Calculated properties

* monoclinic HfO2 [P21/c], S on O's site, in its lowest form at each charge: DD-r2SCAN (remark: not checked against measurements) relaxation volume for q = +2, E_F at the VBM 5.7 Å^3, V_rel (q = +2, E_F = CBM) 8.2 Å^3, dE_f/dε_∥ ((001) biaxial strain, tension positive, charge state +2, E_F = E_VBM) -205 meV/%, ∂E_form/∂ε for [100] uniaxial loading with free lateral relaxation, tensile strain positive, charge +2, Fermi energy at the VBM 2 meV/%
* amorphous In-Ga-Zn oxide (In:Ga:Zn = 1:2:1), O atom (bonded to 2 Ga and 1 Zn at 1.83 to 2.03 Å), defect-free, quenched sample 4: LAK on r2SCAN geometries (remark: such values missed their lab check; a learned potential made the glass) NQCC C_Q for ¹⁷O -5.16 MHz
* cubic nickel disilicide [Fm-3m, #225]: LAK (remark: not checked against measurements) ρ₀ × λ, isotropic constant electron mean free path 14.3 ×10⁻¹⁶ Ω m²
* copper replacing one host atom in the outermost plane of the tungsten (110) surface: RPBE on rescaled rev-vdW-DF2 geometries (remark: the same calculation in rev-vdW-DF2 missed its lab check on pure metals) substitution energy of Cu for W relative to bulk Cu and bulk W 0.37 eV, seg. energy (ref. like site at depth 4.4 Å, negative favors this site) -1.08 eV